| Crystal | Space group | Method | Remark | Energy of mixing from Pd3Sn and Cu3Sn in the Pm-3m structure [meV/atom] |
|---|---|---|---|---|
| Cu2PdSn | P4/mmm | vdW-DF-cx | doubtful: it includes the strain energy of another functional's geometry | -30.03 |
| CuPd2Sn | P4/mmm | PET-OMAD-S (machine-learned potential) | doubtful: the cell and its end members may not have kept one structure | -29.85 |